## laitakarite (Bi$_{4}$Se$_{3}$), neutral vacancy on the Se sublattice (3-fold site), in-plane strain: +0.8% biaxial, plane: (0001), cell size: 28 atoms, μ_Bi at the Bi-rich limit
PBE+D4 results
remark: doubtful: it includes the strain energy of another functional's geometry
ΔE$_{f}$: 1.40 eV

## C15 Laves phase Pd$_{2}$Ba (space group Fd$\bar{3}$m), neutral interstitial N, 24-atom cell, Pd-rich growth conditions
PBEsol results
ΔE$_{f}$: 1.12 eV

## rhombohedral Hf$_{2}$Mo$_{2}$C$_{3}$ (hafnium molybdenum carbide) (space group R3m), neutral vacancy on the Hf sublattice (3-fold site), 28-site supercell, all Δμ = 0 relative to the elemental phases
PBEsol results
ΔE$_{f}$: 4.25 eV

## WMo3N2 (space group Pmm2), neutral W vacancy (site 1 of 2), 24-atom cell, from the pure elements
LDA results
ΔE$_{f}$: 1.12 eV

## trigonal ordered Ge$_{0.5}$Si$_{0.5}$C (space group P3m1), neutral antisite C on the Si sublattice (site 2 of 2), 32-site supercell, all Δμ = 0 relative to the elemental phases
PBE+D3(BJ) results
remark: doubtful: it includes the strain energy of another functional's geometry
ΔE$_{f}$: 4.47 eV

## monoclinic Cd$_{2}$Pb$_{3}$S$_{3}$Te$_{2}$ (space group Cm), neutral antisite Pb on the Cd sublattice (next to 6 Te), 30-site supercell, all Δμ = 0 relative to the elemental phases
MACE-MPA-0 (machine-learned potential) results
ΔE$_{f}$: 0.06 eV

## trigonal GeSi$_{2}$ (space group P$\bar{3}$m1), neutral vacancy on the Ge sublattice, in-plane biaxial strain of +1%, (0001) orientation (pseudocubic {111}), 24-atom simulation cell, Si-rich growth conditions
PBE results
remark: doubtful: it includes the strain energy of another functional's geometry
ΔE$_{f}$: 2.96 eV

## SiO2 (space group Imma), neutral O vacancy (site 2 of 3), 36-atom cell, O-rich
LDA results
remark: doubtful: it includes the strain energy of another functional's geometry
ΔE$_{f}$: 5.87 eV

## monoclinic Sb$_{2}$AsS$_{2}$ (space group C2/m), neutral antisite Sb on the As sublattice, 30-site supercell, all Δμ = 0 relative to the elemental phases
PBEsol results
ΔE$_{f}$: 0.17 eV

## Heusler Pd$_{2}$LiGe (space group Fm$\bar{3}$m), neutral vacancy on the Pd sublattice, 32-site supercell, all Δμ = 0 relative to the elemental phases
PBEsol results
remark: doubtful
ΔE$_{f}$: 0.77 eV

## cubic intermetallic LiIrAl$_{2}$ (space group Fm$\bar{3}$m), neutral vacancy on the Li sublattice, 32-site supercell, all Δμ = 0 relative to the elemental phases
PBEsol results
ΔE$_{f}$: 0.70 eV

## hexagonal InGa$_{2}$N$_{3}$ (indium gallium nitride) (space group P6$_{3}$mc), neutral vacancy on the In sublattice, 36-site supercell, all Δμ = 0 relative to the elemental phases
PBEsol results
remark: doubtful: it includes the strain energy of another functional's geometry
ΔE$_{f}$: 5.89 eV

## WSiC2 (space group P3m1), neutral Si-on-C antisite (next to 3 Si and 1 W), 32-atom cell, from the pure elements
PBEsol results
ΔE$_{f}$: 1.90 eV

## orthorhombic lithium selenide (Li$_{2}$Se) (space group Immm), neutral vacancy on the Se sublattice, in-plane strain: +0.5% biaxial, plane: (110), cell size: 24 atoms, μ_Li at the Li-rich limit
SevenNet-l3i5 (machine-learned potential) results
ΔE$_{f}$: 0.50 eV

## rhombohedral BiSnSbTe$_{4}$ (space group R3m), neutral vacancy on the Bi sublattice, 28-site supercell, all Δμ = 0 relative to the elemental phases
rev-vdW-DF2 results
ΔE$_{f}$: 1.83 eV

## monoclinic ordered Ba$_{0.5}$Sr$_{0.5}$Al$_{4}$ (space group C2/m), neutral vacancy on the Al sublattice (site 1 of 3), 30-site supercell, all Δμ = 0 relative to the elemental phases
PET-OMat-S (machine-learned potential) results
ΔE$_{f}$: 1.04 eV

## monoclinic Sn$_{4}$Ge$_{2}$Se$_{3}$Te$_{3}$ (space group Pm), neutral vacancy on the Ge sublattice (next to 1 Se and 5 Te), 24-site supercell, all Δμ = 0 relative to the elemental phases
LDA results
remark: doubtful: it includes the strain energy of another functional's geometry
ΔE$_{f}$: 0.77 eV

## tetragonal CuGa$_{5}$Se$_{8}$ (copper gallium selenide) (space group P$\bar{4}$2m), neutral vacancy on the Se sublattice (next to 3 Ga), 28-site supercell, all Δμ = 0 relative to the elemental phases
vdW-DF2 results
remark: doubtful: it includes the strain energy of another functional's geometry
ΔE$_{f}$: 1.38 eV

## tetragonal InGa$_{3}$Al$_{2}$P$_{6}$ (indium gallium aluminum phosphide) (space group P$\bar{4}$m2), neutral vacancy on the Al sublattice, 24-site supercell, all Δμ = 0 relative to the elemental phases
r2SCAN results
remark: doubtful: it includes the strain energy of another functional's geometry
ΔE$_{f}$: 5.38 eV

## strontium lanthanum ruthenium oxide Sr2LaRuO6 (space group #148), neutral missing Sr atom (v_Sr), 30-atom cell, from the pure elements
r2SCAN results
remark: not the ground state; doubtful: it includes the strain energy of another functional's geometry
ΔE$_{f}$: 7.69 eV

## rhombohedral LaYAl$_{2}$O$_{6}$ (lanthanum yttrium aluminum oxide) (space group R32), neutral antisite La on the Y sublattice, 40-site supercell, all Δμ = 0 relative to the elemental phases
PBE results
remark: doubtful: it includes the strain energy of another functional's geometry
ΔE$_{f}$: 0.07 eV

## trigonal In$_{3}$PAs$_{2}$ (space group P3m1), neutral vacancy on the P sublattice, 24-site supercell, all Δμ = 0 relative to the elemental phases
PBE results
remark: doubtful
ΔE$_{f}$: 2.17 eV

## CaF2 (space group I4/mmm), neutral F interstitial, under +1.5% of biaxial strain in the (001) plane, 24-atom cell, Ca-rich
PBE results
remark: doubtful: it includes the strain energy of another functional's geometry
ΔE$_{f}$: 7.06 eV

## monoclinic AuGa$_{8}$Sb (gold gallium antimonide) (space group C2), neutral antisite Sb on the Ga sublattice (7-fold site), 30-site supercell, all Δμ = 0 relative to the elemental phases
PBE results
ΔE$_{f}$: 0.26 eV

## hexagonal KMo$_{3}$Se$_{3}$ (potassium molybdenum selenide) (space group P6$_{3}$/m), neutral vacancy on the K sublattice, 28-site supercell, all Δμ = 0 relative to the elemental phases
PET-MAD-S 1.6+D3(BJ) (machine-learned potential) results
ΔE$_{f}$: 2.82 eV

## Au (space group Im-3m), neutral H interstitial, 32-atom cell, from the pure elements
PBE+D3(BJ) results
remark: doubtful: it includes the strain energy of another functional's geometry
ΔE$_{f}$: 0.72 eV

## hexagonal HgZn$_{2}$S$_{3}$ (mercury zinc sulfide) (space group P6$_{3}$mc), neutral vacancy on the Zn sublattice (site 2 of 2), 36-site supercell, all Δμ = 0 relative to the elemental phases
PBE results
ΔE$_{f}$: 3.69 eV

## vanadium aluminum carbide MAX phase, neutral vacancy on the C sublattice, 32-site supercell, all Δμ = 0 relative to the elemental phases
r2SCAN results
ΔE$_{f}$: 2.62 eV

## TaMoSe3Te (space group P3m1), neutral Mo-on-Se antisite (site 2 of 3), 24-atom cell, from the pure elements
LDA results
remark: doubtful: it includes the strain energy of another functional's geometry
ΔE$_{f}$: 3.76 eV

## orthorhombic ordered Sn$_{0.25}$Ge$_{0.75}$ (space group Pmn2$_{1}$), neutral vacancy on the Ge sublattice (site 5 of 6), 32-atom cell, Sn-rich growth conditions
r2SCAN results
ΔE$_{f}$: 1.91 eV

## hexagonal TiWSe$_{2}$Te$_{2}$ (space group P$\bar{6}$m2), neutral antisite Se on the Te sublattice, 24-site supercell, all Δμ = 0 relative to the elemental phases
PET-MAD-S 1.6 (machine-learned potential) results
remark: doubtful: it includes the strain energy of another functional's geometry
ΔE$_{f}$: -0.97 eV

## monoclinic ordered Zr$_{0.25}$Ti$_{0.75}$Si (space group Pm), neutral vacancy on the Zr sublattice, 32-site supercell, all Δμ = 0 relative to the elemental phases
LDA results
remark: doubtful: it includes the strain energy of another functional's geometry
ΔE$_{f}$: 4.25 eV